Simulation summary

We ran CCSD(T) at the basis limit on the insertion channel of the SiF<sub>2</sub> + FH<sub>2</sub>Si-I reaction and found that its binding energy of the pre-reaction complex is 11.79 kJ/mol, its activation barrier for insertion is 35.81 kJ/mol and its ΔE<sub>r</sub> is -117.47 kJ/mol.

We ran r²SCAN on a Σ3 twist (110) grain boundary in Cu and found that its γ<sub>GB</sub> is 0.822 J/m², its GB excess volume is 0.125 Å and its specific resistance AR is 0.117 fΩ m².